| Crystal | Space group | Functional | Remark | Net magnetic moment [μB/atom] |
|---|---|---|---|---|
| hexagonal La₂Os₂I | P6₃/mmc, No. 194 | r2SCAN+rVV10 | - | 0.04 |
| tetragonal CsAgTe₂ | P4/nmm, No. 129 | r2SCAN+rVV10 | - | 0.00 |
| trigonal KTaF₆ (potassium hexafluorotantalate) | P312, No. 149 | r2SCAN0 | - | 0.00 |
| tetragonal Mn₅Ir₃N | P4/mmm, No. 123 | r2SCAN | - | 0.00 |
| PbF2 | Fm-3m | r2SCANh | - | 0.00 |
| monoclinic Fe₅NiAs₆ | C2/m, No. 12 | r2SCAN | - | 0.00 |
| Ba4ZnFe4O11 | I-4 | r2SCAN+U | - | 0.00 |
| tetragonal Ba₃Zr₂S₇ | I4/mmm, No. 139 | PBE | - | 0.00 |
| monoclinic LiCo₂O₄ | P2/m, No. 10 | r2SCAN+U | - | 0.00 |
| Pd5Bi4 | Pmm2 | r2SCAN | - | 0.00 |
| monoclinic Cu₂BI₅ | C2, No. 5 | HSE06+D3 | - | 0.00 |
| hexagonal BaPtTe | P6₃/mmc, No. 194 | PBE | - | 0.00 |
| Y2GeI2 | P-3m1 | r2SCAN+D4 | - | 0.00 |
| EuPdSi | I41md | r2SCAN | - | 0.00 |
| cubic CaEu₃S₄ | Pm3̄m, No. 221 | r2SCAN | - | 2.62 |
| triclinic P₄S₅ (tetraphosphorus pentasulfide) | P1, No. 1 | r2SCAN+D4 | - | 0.00 |
| Sc3CdN | Pm-3m | PBE | - | 0.00 |
| rhombohedral ZnFe₂TcO₆ | R3, No. 146 | r2SCAN | - | 0.30 |
| orthorhombic KAuSe | Cmcm, No. 63 | PBE | - | 0.00 |
| monoclinic NaTcF₅ | C2/c, No. 15 | r2SCAN | - | 0.00 |
| orthorhombic NiSiSe | Pca2₁, No. 29 | r2SCAN+rVV10 | - | 0.00 |
| trigonal Nb₄Tl₂C₃ | P3̄m1, No. 164 | r2SCAN | - | 0.00 |
| orthorhombic BaPd₂Ag₂In | Cmmm, No. 65 | r2SCAN | - | 0.00 |
| orthorhombic MnTh₂N₃ | Immm, No. 71 | r2SCAN | - | 0.00 |
| rhombohedral Co₇Ni | R3̄m, No. 166 | r2SCAN | - | 1.66 |
| tetragonal ZnMnV₄O₈ | I4̄, No. 82 | r2SCAN+U | - | 0.36 |
| orthorhombic FeOF (iron oxyfluoride) | Imma, No. 74 | r2SCAN+U | - | 0.00 |
| KNaTa2O6 | R-3 | r2SCAN | - | 0.00 |
| cobaltite (cobalt sulfarsenide) | - | r2SCAN | - | 0.00 |
| double perovskite LiNd₂OsO₆ | - | r2SCAN | 4f moments left out | 0.00 |
| Ag3BiI6 | C2 | r2SCAN+rVV10 | - | 0.00 |
| trigonal Cs₂ThF₆ | P3̄1m, No. 162 | HSE06 | - | 0.00 |